First-principles data

oxygen interstitial in a-In2O3, at a site where it rests at charge 0 as a peroxide ion, with O bonded to In at 2.20 Å, In at 2.49 Å, In at 2.58 Å, In at 2.65 Å, and O bonded to In at 2.21 Å, In at 2.27 Å, In at 2.31 Å by hybrid DFT (HSE06) (remark: a learned potential made the glass; not checked against measurements, and a related check on crystals missed; a single hole may be bound too weakly; one site in one model; a lower form of another sort isn't counted) -> transition level below conduction band (0/-1) -0.10 eV, transition level below conduction band (-1/-2) 1.15 eV, transition level above valence band (0/-1) 2.02 eV, transition level above valence band (-1/-2) 0.77 eV
interstitial O2 in amorphous In-Ga-O (In:Ga = 1:5), at a void-edge site hosting molecular O2 (S = 1) at q = 0, neither O coordinated to a metal by DD-PBE0 (remark: a learned potential made the glass; not checked against measurements, and a related check on crystals missed; one site in one model) -> transition level below conduction band (0/-2) 1.53 eV, transition level below conduction band (0/-1) 1.89 eV, transition level below conduction band (-1/-2) 1.16 eV